Calculated properties

Within DFT-PBEsol, In_4 cluster on the clean distorted cubic TaN(100) surface (lowest flat-lying form) (remark: a soft, vacancy-free slab, unlike the real crystal) is found to have a minimum In-In interatomic distance in the cluster of 3.09 Å, a shortest interatomic distance to N in the surface of 2.42 Å, a net Bader charge of the cluster of 0.23 e, a ms of the cluster (Hirshfeld, net) of 0.0 μB and a cluster adhesion energy referenced to the unrelaxed gas-phase cluster in its supported shape (positive means bound) of 5.53 eV.
Within r2SCAN+rVV10, In_5 cluster on the bare buckled-dimer Si(100) surface in its p(2×2) cell (lowest flat-lying form) (remark: the flat form isn't level) is found to have a minimum In-In interatomic distance in the cluster of 2.88 Å, a shortest interatomic distance to Si in the surface of 2.66 Å, a ms of the cluster (Hirshfeld, net) of 0.5 μB and a cluster adhesion energy referenced to the unrelaxed gas-phase cluster in its supported shape (positive means bound) of 10.55 eV.
In_5 on clean GaAs(110) (lowest flat-lying form) was studied in r2SCAN+rVV10 (remark: the program warned about an electronic state; the flat form isn't level), where its minimum In-In interatomic distance in the cluster equals 3.04 Å, its shortest interatomic distance to Ga in the surface equals 2.79 Å, its net Bader charge of the cluster equals 1.38 e, its ms of the cluster (Hirshfeld, net) equals 0.6 μB and its cluster adhesion energy referenced to the unrelaxed gas-phase cluster in its supported shape (positive means bound) equals 5.82 eV.